{"compound": "amorphous InGaZnO4 with a low mass density of 5.53 g cm⁻³", "system": "O atom (bonded to 1 In, 1 Ga and 1 Zn; 2.71 Å from the defect) at an O vacancy holding one H (charge +1; as H on metal; the missing O was bonded to 1 In, 1 Ga and 2 Zn; nearest metals Ga at 1.9 Å, Zn at 2.0 Å, In at 2.3 Å, Zn at 2.6 Å and Ga at 3.5 Å)", "method": "DFT (r2SCAN)", "remark": "such values missed their lab check; a learned potential made the glass", "¹⁷O quadrupole coupling constant (C_Q) [MHz]": 5.84, "quadrupolar asymmetry parameter ηQ": 0.72}
{"compound": "amorphous In-Zn mixed oxide with a molar In-to-Zn ratio of 2:1", "system": "O atom (bonded to 3 In; 1.85 Å from the defect) at interstitial H (charge +1; as a hydroxyl; nearest metals In at 2.6 Å, Zn at 2.6 Å, In at 2.7 Å, In at 3.1 Å and In at 3.2 Å)", "method": "LAK on r²SCAN geometries", "remark": "such values missed their lab check; a learned potential made the glass; includes a lasting rearrangement of the glass", "¹⁷O quadrupole coupling constant (C_Q) [MHz]": 3.80}
{"compound": "In-Ga-Zn oxide (amorphous, 2:1:3 metal atomic ratio)", "system": "O atom (bonded to 4 Zn; 3.23 Å from the defect) at an O vacancy holding one H (charge -1; as H on metal; the missing O was bonded to 1 In, 2 Ga and 1 Zn; nearest metals Ga at 1.3 Å, In at 1.7 Å, Zn at 2.7 Å, Ga at 3.1 Å and Zn at 3.3 Å)", "method": "LAK on r²SCAN geometries", "remark": "such values missed their lab check; a learned potential made the glass; metals trap two of the electrons, and in HSE06 such forms are almost never as stable as charge +1", "¹⁷O quadrupole coupling constant (C_Q) [MHz]": 2.39}
{"compound": "amorphous In-Zn mixed oxide with a molar In-to-Zn ratio of 1:1", "system": "O atom (bonded to 2 In and 2 Zn; 3.08 Å from the defect) at an O vacancy holding two H (charge +2; as one H on metal and a hydroxyl; the missing O was bonded to 2 In and 1 Zn; nearest metals Zn at 1.9 Å, In at 2.0 Å, In at 2.3 Å, In at 3.2 Å and In at 3.4 Å)", "method": "LAK on r²SCAN geometries", "remark": "such values missed their lab check; a learned potential made the glass", "¹⁷O quadrupole coupling constant (C_Q) [MHz]": -2.81}
{"compound": "In-Ga-Zn oxide (amorphous, 1:4:1 metal atomic ratio)", "system": "O atom (bonded to 3 Ga at 1.80 to 2.05 Å), defect-free quenched configuration #2", "method": "DFT (r2SCAN)", "remark": "such values missed their lab check; a learned potential made the glass", "¹⁷O quadrupole coupling constant (C_Q) [MHz]": 4.99, "quadrupolar asymmetry parameter ηQ": 0.46}
{"compound": "amorphous In-Ga oxide (In:Ga = 1:5)", "system": "O atom (bonded to 3 Ga at 1.84 to 2.00 Å), defect-free, quenched sample 2", "method": "DFT (r2SCAN)", "remark": "such values missed their lab check; a learned potential made the glass; the sign means little, as η is near 1", "¹⁷O quadrupole coupling constant (C_Q) [MHz]": 3.70, "quadrupolar asymmetry parameter ηQ": 0.99}
{"compound": "In-Ga-Zn oxide (amorphous, 1:2:1 metal atomic ratio)", "system": "O atom (bonded to 1 In, 2 Ga and 1 Zn at 1.88 to 2.28 Å), defect-free quenched configuration #3", "method": "r²SCAN with semicore states", "remark": "such values missed their lab check; a learned potential made the glass", "¹⁷O quadrupole coupling constant (C_Q) [MHz]": 1.26}
{"compound": "amorphous In-Ga oxide (In:Ga = 3:1)", "system": "O atom (bonded to 1 In and 2 Ga; 3.05 Å from the defect) at an O vacancy (charge 0; the missing O was bonded to 2 In and 1 Ga; nearest metals Ga at 1.6 Å, In at 2.2 Å, In at 2.6 Å, Ga at 3.0 Å and In at 3.6 Å)", "method": "HSE06 on r²SCAN geometries", "remark": "such values missed their lab check; a learned potential made the glass", "¹⁷O quadrupole coupling constant (C_Q) [MHz]": 5.31}
{"compound": "amorphous In-Ga-Zn oxide (In:Ga:Zn = 10:1:1)", "system": "O atom (bonded to 3 In and 1 Zn; 2.47 Å from the defect) at an O vacancy holding one H (charge -1; as H on metal; the missing O was bonded to 3 In and 1 Zn; nearest metals In at 1.7 Å, In at 2.0 Å, In at 2.3 Å, In at 3.5 Å and In at 3.9 Å)", "method": "DFT (r2SCAN)", "remark": "such values missed their lab check; a learned potential made the glass; it may ionize in a larger cell; metals trap two of the electrons, and in HSE06 such forms are almost never as stable as charge +1", "¹⁷O quadrupole coupling constant (C_Q) [MHz]": 3.02, "quadrupolar asymmetry parameter ηQ": 0.58}
{"compound": "In-Ga-Zn oxide (amorphous, 5:1:3 metal atomic ratio)", "system": "O atom (bonded to 3 In and 1 Zn; 3.02 Å from the defect) at an O vacancy (charge 0; the missing O was bonded to 4 In; nearest metals In at 1.7 Å, In at 1.9 Å, In at 2.1 Å, In at 2.6 Å and Zn at 3.2 Å)", "method": "HSE06 on r²SCAN geometries", "remark": "such values missed their lab check; a learned potential made the glass; it may ionize in a larger cell", "¹⁷O quadrupole coupling constant (C_Q) [MHz]": 2.90}
{"compound": "amorphous In-Zn mixed oxide with a molar In-to-Zn ratio of 1:2", "system": "O atom (bonded to 1 In and 3 Zn; 2.64 Å from the defect) at an O vacancy holding two H (charge 0; as two H on metals; the missing O was bonded to 4 In; nearest metals In at 2.3 Å, In at 2.6 Å, In at 2.6 Å, In at 2.8 Å and Zn at 3.0 Å)", "method": "LAK on r²SCAN geometries", "remark": "such values missed their lab check; a learned potential made the glass; the sign means little, as η is near 1", "¹⁷O quadrupole coupling constant (C_Q) [MHz]": -1.97}
{"compound": "In-Ga-Zn oxide (amorphous, 2:1:2 metal atomic ratio)", "system": "O atom (bonded to 2 In and 1 Ga; 3.22 Å from the defect) at an O vacancy holding two H (charge +2; as one H on metal and a hydroxyl; the missing O was bonded to 2 In, 1 Ga and 1 Zn; nearest metals Zn at 1.9 Å, In at 2.2 Å, Ga at 2.4 Å, In at 2.6 Å and Zn at 3.2 Å)", "method": "DFT (r2SCAN)", "remark": "such values missed their lab check; a learned potential made the glass", "¹⁷O quadrupole coupling constant (C_Q) [MHz]": 5.24, "quadrupolar asymmetry parameter ηQ": 0.59}
{"compound": "amorphous In-Ga oxide (In:Ga = 1:2)", "system": "O atom (bonded to 2 In and 1 Ga at 1.81 to 2.20 Å), defect-free, quenched sample 1", "method": "r²SCAN with semicore states", "remark": "such values missed their lab check; a learned potential made the glass", "¹⁷O quadrupole coupling constant (C_Q) [MHz]": 6.50}
{"compound": "In-Ga-Zn oxide (amorphous, 4:1:1 metal atomic ratio)", "system": "O atom (bonded to 2 In and 2 Ga; 3.11 Å from the defect) at an O vacancy (charge 0; the missing O was bonded to 2 In and 2 Ga; nearest metals Ga at 1.5 Å, Ga at 1.7 Å, In at 2.3 Å, In at 2.4 Å and Ga at 3.4 Å)", "method": "HSE06 on r²SCAN geometries", "remark": "such values missed their lab check; a learned potential made the glass; the structure isn't a minimum in HSE06", "¹⁷O quadrupole coupling constant (C_Q) [MHz]": 1.55}
{"compound": "In-Ga-Zn oxide (amorphous, 2:1:1 metal atomic ratio)", "system": "O atom (bonded to 1 In, 1 Ga and 1 Zn; 3.12 Å from the defect) at an O vacancy (charge +2; the missing O was bonded to 1 In and 2 Ga; nearest metals In at 2.1 Å, Ga at 2.6 Å, Ga at 2.7 Å, Zn at 3.2 Å and In at 3.3 Å)", "method": "DFT (r2SCAN)", "remark": "such values missed their lab check; a learned potential made the glass", "¹⁷O quadrupole coupling constant (C_Q) [MHz]": 5.85, "quadrupolar asymmetry parameter ηQ": 0.64}
{"compound": "amorphous In-Ga-Zn oxide (In:Ga:Zn = 1:1:4)", "system": "O atom (bonded to 1 Ga and 2 Zn; 3.74 Å from the defect) at interstitial H (charge +1; as a hydroxyl; nearest metals Ga at 2.5 Å, Zn at 2.5 Å, Zn at 2.6 Å, Zn at 2.7 Å and In at 2.8 Å)", "method": "HSE06 on r²SCAN geometries", "remark": "such values missed their lab check; a learned potential made the glass", "¹⁷O quadrupole coupling constant (C_Q) [MHz]": 5.23}
{"compound": "amorphous In-Zn mixed oxide with a molar In-to-Zn ratio of 1:5", "system": "O atom (bonded to 1 In and 3 Zn; 2.84 Å from the defect) at an O vacancy (charge 0; the missing O was bonded to 4 Zn; nearest metals Zn at 1.7 Å, Zn at 1.9 Å, Zn at 2.1 Å, Zn at 2.8 Å and Zn at 2.9 Å)", "method": "DFT (r2SCAN)", "remark": "such values missed their lab check; a learned potential made the glass; it may ionize in a larger cell", "¹⁷O quadrupole coupling constant (C_Q) [MHz]": -1.35, "quadrupolar asymmetry parameter ηQ": 0.60}
{"compound": "amorphous Ga-Zn mixed oxide with a molar Ga-to-Zn ratio of 1:5", "system": "O atom (bonded to 1 Ga and 2 Zn at 1.85 to 1.98 Å), defect-free quenched configuration #1", "method": "HSE06 on r²SCAN geometries", "remark": "such values missed their lab check; a learned potential made the glass", "¹⁷O quadrupole coupling constant (C_Q) [MHz]": 4.84}
{"compound": "In-Ga-Zn oxide (amorphous, 4:2:3 metal atomic ratio)", "system": "O atom (bonded to 2 In and 1 Ga; 2.92 Å from the defect) at interstitial H (charge +1; as a hydroxyl; nearest metals Zn at 2.3 Å, Zn at 2.4 Å, Zn at 2.4 Å, In at 2.5 Å and Ga at 3.0 Å)", "method": "HSE06 on r²SCAN geometries", "remark": "such values missed their lab check; a learned potential made the glass", "¹⁷O quadrupole coupling constant (C_Q) [MHz]": 5.29}
{"compound": "In-Ga-Zn oxide (amorphous, 3:1:2 metal atomic ratio)", "system": "O atom (bonded to 4 In; 2.98 Å from the defect) at interstitial H (charge -1; as a hydroxyl; nearest metals In at 2.3 Å, In at 2.4 Å, In at 2.4 Å, In at 2.8 Å and In at 2.9 Å)", "method": "HSE06 on r²SCAN geometries", "remark": "such values missed their lab check; a learned potential made the glass; it may ionize in a larger cell; metals trap two of the electrons, and in HSE06 such forms are almost never as stable as charge +1", "¹⁷O quadrupole coupling constant (C_Q) [MHz]": 2.03}
{"compound": "amorphous In-Ga mixed oxide with a molar In-to-Ga ratio of 1:1", "system": "O atom (bonded to 1 In and 2 Ga; 2.87 Å from the defect) at interstitial H (charge -1; as H on metal; nearest metals Ga at 1.8 Å, In at 2.0 Å, In at 2.7 Å, In at 3.1 Å and In at 3.4 Å)", "method": "LAK on r²SCAN geometries", "remark": "such values missed their lab check; a learned potential made the glass; usually not the lowest form at this charge; includes a lasting rearrangement of the glass", "¹⁷O quadrupole coupling constant (C_Q) [MHz]": 4.60}
{"compound": "In-Ga-Zn oxide (amorphous, 1:3:6 metal atomic ratio)", "system": "O atom (bonded to 1 Ga and 2 Zn; 3.55 Å from the defect) at an O vacancy (charge +2; the missing O was bonded to 1 Ga and 2 Zn; nearest metals Ga at 1.8 Å, Zn at 2.6 Å, Zn at 3.0 Å, Zn at 3.3 Å and Zn at 3.5 Å)", "method": "LAK on r²SCAN geometries", "remark": "such values missed their lab check; a learned potential made the glass; includes a lasting rearrangement of the glass", "¹⁷O quadrupole coupling constant (C_Q) [MHz]": 4.47}
{"compound": "In-Ga-Zn oxide (amorphous, 1:1:2 metal atomic ratio)", "system": "O atom (neighbours Ga at 1.86 Å (which has 4 O), Zn at 2.09 Å (3 O), In at 2.12 Å (6 O), Zn at 2.13 Å (4 O); 3.5 Å from the defect) at an O vacancy (charge 0; the missing O was bonded to 3 In and 1 Zn; nearest metals In at 1.8 Å, Zn at 1.8 Å, In at 2.2 Å, In at 2.9 Å and Zn at 3.7 Å)", "method": "DFT (r2SCAN)", "remark": "such values missed their lab check; a learned potential made the glass; the sign means little, as η is near 1", "¹⁷O quadrupole coupling constant (C_Q) [MHz]": -2.02, "quadrupolar asymmetry parameter ηQ": 0.83}
{"compound": "Ga2O3 with an amorphous structure", "system": "O atom (bonded to 3 Ga; to 4 Ga without the defect; 2.63 Å from the defect) at an O vacancy (charge +2; the missing O was bonded to 3 Ga; nearest metals Ga at 2.1 Å, Ga at 2.4 Å, Ga at 3.0 Å, Ga at 3.2 Å and Ga at 3.5 Å)", "method": "DFT (r2SCAN)", "remark": "such values missed their lab check; a learned potential made the glass; the structure isn't a minimum in HSE06; includes a lasting rearrangement of the glass", "¹⁷O quadrupole coupling constant (C_Q) [MHz]": 6.32, "quadrupolar asymmetry parameter ηQ": 0.54}